Computed values

DFT (PBE) gives Ta₂VC₃ (I4/mmm, tetragonal) a D(E) averaged from about 0.2 eV below to about 0.2 eV above E_F of 0.397 states/eV per atom.
MACE-MPA-0 (machine-learned potential) gives ordered Sn₀.₂₅Ge₀.₇₅ (P6₃mc, hexagonal) (+1% biaxial strain parallel to (0001)) (remark: without LO-TO splitting) a top zone-centre optical mode of 234 1/cm.